r2SCAN+U gives magnesium zinc iron oxide (Mg6ZnFeO8) (space group Cmmm, no. 65) an electron band mass of 0.35 m_0. r2SCAN+U predicts that KMn(CO3)F (space group P-6c2) has an electron band mass of 0.59 m_0. r2SCAN+rVV10 shifted to the HSE06 gap gives Li2NpBr6 (space group P-31m) an E_onset (direct absorption, α = 1/μm) of 3.15 eV, a calculated excess of the optical onset over the energy gap of 0.15 eV, an E_onset (direct absorption, α = 10/μm) of 4.05 eV, a direct optical absorption coefficient α at λ = 589 nm of 0.00 per μm and an ideal solar cell efficiency for a 0.5 μm thick absorber with direct absorption only of 2.1 %. r²SCAN predicts that HfZrMnFe (space group F-43m) has a Hf-5d N(EF) per eV per Hf atom of 0.83, a Zr-4d N(EF) per eV per Zr atom of 0.79, a Mn-3d N(EF) per eV per Mn atom of 1.14 and a Fe-3d N(EF) per eV per Fe atom of 0.61. r2SCAN+rVV10 gives the 237Np Mössbauer spectrum of NpS2Cl2 (space group C2/m, no. 12) a Np Mössbauer isomer shift with respect to NpAl2 of 6 mm/s. r²SCAN gives the Fe-Pt compound Fe3Pt5 (space group Cmmm, no. 65) a Fermi-level DOS including spin-orbit effects of 0.46 per eV per atom and an E_coh (SOC) of 5.24 eV atom⁻¹. r2SCAN+rVV10 predicts that Sr6AsP3 (space group P21/c) has an electron effective mass me* at 9° from c of 0.21 m_0, an electron effective mass along b of 0.26 m_0 and a conduction-band effective mass 9° off the bc-plane normal of 0.27 m_0. r2SCAN+U gives Cu2Rb2Si8O19 (space group P2_1/m, no. 11) a Curie–Weiss θ of -40 K. r²SCAN predicts that titanium vanadium gallium carbide (Ti3VGa2C2) (space group P3m1, no. 156) has a DOS at EF of 0.43 per eV per atom. r²SCAN gives WMo3B4 (space group Amm2) an E_f of -0.48 eV atom⁻¹. r²SCAN predicts that the Zr-Ni-Al-Bi compound Zr2Ni2AlBi (space group I-42d, no. 122) has a splitting of the top two valence bands of 0.00 eV. r²SCAN predicts that zirconium rhodium zinc germanide (ZrRh4Zn2Ge) (space group P4/mmm, no. 123) has a DOS at EF of 0.20 per eV per atom. r²SCAN predicts that Fe16SiC4 (space group C2/m, no. 12) has a net magnetization of 1.87 μ_B/atom. HSE gives cesium barium tin selenide (Cs2BaSn2Se4) (space group C2/m, no. 12) a calculated minimum vertical gap between the valence and conduction bands of 1.31 eV, a calculated fundamental gap including spin–orbit effects of 1.18 eV and a calculated lowest direct bandgap including spin-orbit interaction of 1.28 eV. r2SCAN+rVV10 predicts that GaLa4Se2S (space group P2/m, no. 10) has a La-5d N(EF) per eV per La atom of 0.63, a La-4f N(EF) per eV per La atom of 0.12, a Ga-4s N(EF) per eV per Ga atom of 0.003, a Ga-4p N(EF) per eV per Ga atom of 0.63, a Se-4p N(EF) per eV per Se atom of 0.075 and a S-3p N(EF) per eV per S atom of 0.039. r²SCAN gives the La-Sc-Zn compound LaScZn2 (space group P4/mmm, no. 123) an ε2 at 0.5 eV excluding the intraband (Drude) term of 46, an ε2 at 0.75 eV excluding the intraband (Drude) term of 32, an ε2 at 1 eV excluding the intraband (Drude) term of 28, an ε2 at 1.25 eV excluding the intraband (Drude) term of 28, an ε2 at 1.5 eV excluding the intraband (Drude) term of 23 and an ε2 at 2 eV excluding the intraband (Drude) term of 20. r²SCAN predicts that the Hf-Mn-Ru compound HfMnRu2 (space group P4/mmm, no. 123) has a logarithmic volume derivative of the magnetic moment of 0.71 and an inverse volume compressibility of 201 GPa. r2SCAN shifted to the HSE06 gap predicts that AgBiCuF6 (space group C2/c) has an E_onset (direct absorption, α = 1/μm) of 3.43 eV, a calculated excess of the optical onset over the energy gap of 0.03 eV, an E_onset (direct absorption, α = 10/μm) of 3.63 eV, a direct optical absorption coefficient α at λ = 589 nm of 0.00 per μm and an ideal solar cell efficiency for a 0.5 μm thick absorber with direct absorption only of 1.5 %. r²SCAN predicts that ScIn2S4 (space group Imma) has a real part of the dielectric constant at a wavelength of 633 nm of 3.4 and an ε″(633 nm) of 1.8. r2SCAN+rVV10 gives the La-Ga-Bi compound LaGa2Bi (space group P4/mmm, no. 123) a Fermi-level DOS including spin-orbit effects of 0.29 per eV per atom. r²SCAN gives Ta5Nb4Ir (space group P4/mmm) a nearest-neighbour Ta–Ir distance of 2.79 Å and a nearest-neighbour Ta–Nb distance of 2.83 Å. HSE gives NpSbTe4 (space group C2/m) a calculated band gap of 0.00 eV. r²SCAN predicts that ScHfIrPd (space group F-43m) has a Fermi-level DOS including spin-orbit effects of 0.54 per eV per atom. r²SCAN gives Ag6AsF12 (space group R-3, no. 148) an occupation n_2p per F atom of 5.5 and a fluorine 2p band centre (filled states only, Fermi level at zero) of -4.84 eV. r2SCAN+rVV10 predicts that thallium lanthanum tin bromide (TlLaSnBr6) (space group P-31c, no. 163) has an occupation n_6s per Tl atom of 2.0, a mean energy of the filled thallium 6s states measured from the valence band edge of -3.90 eV, an occupation n_6p per Tl atom of 0.8, an occupation n_5d per La atom of 1.6, an occupation n_4f per La atom of 0.2 and a mean energy of the filled lanthanum 4f states measured from the valence band edge of -1.82 eV. r²SCAN predicts that rubidium magnesium mercury fluoride (Rb3MgHg2F9) (space group P-3m1, no. 164) has an electron band mass of 0.51 m_0. r²SCAN predicts that the Hf-V-Cr compound Hf2V3Cr (space group R-3m, no. 166) has a Hf-site Vzz of -1.86 ×10²¹ V/m², an asymmetry parameter of the electric field gradient at Hf of 0.00, a magnitude of e²qQ/h at the Hf site of 151 MHz, a Hf NQR frequency ν_NQR (highest line) of 32.4 MHz, a V-site Vzz of -1.34 ×10²¹ V/m² and an asymmetry parameter of the electric field gradient at V of 0.33. r2SCAN+rVV10 gives vanadium tungsten selenide (VW3Se8) (space group P-6m2, no. 187) a magnetisation μ0M of 0.046 T and a DOS spin polarization at EF of -46 %. r²SCAN gives lanthanum cobalt iridium arsenide (La2Co3IrAs4) (space group P-4m2, no. 115) a mean atoms-in-molecules (AIM) basin volume for La of 19.8 Å3, a mean atoms-in-molecules (AIM) basin volume for Co of 12.9 Å3, a mean atoms-in-molecules (AIM) basin volume for Ir of 20.5 Å3 and a mean atoms-in-molecules (AIM) basin volume for As of 18.2 Å3. HSE gives NbO5P (space group Pnma, no. 62) a calculated band gap of 4.85 eV. r²SCAN predicts that the Ru-Pt-Zn compound RuPt6Zn (space group P4/mmm, no. 123) has an ε2 at 3 eV excluding the intraband (Drude) term of 15 and an ε2 at 5 eV excluding the intraband (Drude) term of 5.4. r2SCAN+SOC predicts that SnZn2SiP4 (space group I-4, no. 82) has a spin-orbit splitting energy Δ0 of the valence band of 0.073 eV, a valence-band spin splitting of 0.00 meV and a magnitude of the conduction-band spin splitting of 0.00 meV.